W diffusion along the coincident-site Cu(111)/Si3N4(0001) heterointerface (β-Si3N4), matched at 9:1 surface cells, rotated by 0°, Si3N4 strained by -0.3% and -0.3% | DFT-PBEsol (remark: the same calculation in r2SCAN missed its lab check; an idealized interface; may depend on the cell's width) | activation energy in the easiest direction minus the bulk's: -0.29 eV | activation energy in the easiest direction minus the bulk's, plus the segregation energy: -0.78 eV
W diffusion along the Σ17 (530)[001] symmetric tilt grain boundary in bcc Mo | RPBE (remark: the same calculation in r2SCAN missed its lab check; may depend on the cell's width) | activation energy in the easiest direction minus the bulk's: -1.71 eV | activation energy in the easiest direction minus the bulk's, plus the segregation energy: -1.70 eV
Cl diffusion in the Σ9 symmetric tilt grain boundary of fcc Rh with (114) boundary plane and [1-10] tilt axis | DFT (r2SCAN) (remark: this method missed its lab check; may depend on the cell's width) | activation energy in the easiest direction minus the bulk's: -0.97 eV | activation energy in the easiest direction minus the bulk's, plus the segregation energy: -1.92 eV
diffusion of Ru within the plane of the Σ3 (111)/[1-10] symmetric tilt GB of FCC Ir | DFT (r2SCAN) (remark: this method missed its lab check; not relaxed in its magnetic state) | activation energy in the easiest direction minus the bulk's: -0.69 eV | activation energy in the easiest direction minus the bulk's, plus the segregation energy: -0.73 eV
Si diffusion along the Σ19 (116)[1-10] symmetric tilt grain boundary in bcc W | RPBE (remark: the same calculation in r2SCAN missed its lab check; may depend on the cell's width) | activation energy in the easiest direction minus the bulk's: -3.21 eV | activation energy in the easiest direction minus the bulk's, plus the segregation energy: -5.26 eV
Ru diffusion along the Rh(111)/Ti-terminated TiN(111) coincidence interface, matched at 16:13 surface cells, rotated by 13.9°, TiN strained by -0.4% and -0.4% | DFT-PBEsol (remark: the same calculation in r2SCAN missed its lab check; an idealized interface; metastable, as the host can rebuild around the defect; not relaxed in its magnetic state) | activation energy in the easiest direction minus the bulk's: -0.51 eV | activation energy in the easiest direction minus the bulk's, plus the segregation energy: -0.44 eV
Fe diffusion along the Σ7(321)[-111] STGB in fcc Al | DFT-PBEsol (remark: the same calculation in r2SCAN missed its lab check; metastable, as the host can rebuild around the defect) | activation energy in the easiest direction minus the bulk's: -0.86 eV | activation energy in the easiest direction minus the bulk's, plus the segregation energy: -1.86 eV
P diffusion along the (21-31) twin boundary in hcp Ru | RPBE (remark: the same calculation in r2SCAN missed its lab check; may depend on the cell's width) | activation energy in the easiest direction minus the bulk's: -1.97 eV | activation energy in the easiest direction minus the bulk's, plus the segregation energy: -3.92 eV